First-principles data

LAK on r2SCAN geometries gives an O atom (bonded to 4 In; to 3 In without the defect; 2.52 Å from the defect) at interstitial H (charge -1; as H on metal; nearest metals In at 1.9 Å, In at 2.0 Å, Ga at 3.0 Å, In at 3.1 Å and In at 3.4 Å) in amorphous oxide of In and Ga in the atomic ratio 3:1 (remark: such values missed their lab check; a learned potential made the glass; usually not the lowest form at this charge; includes a lasting rearrangement of the glass; the sign means little, as η is near 1) a ¹⁷O C_Q of 3.03 MHz.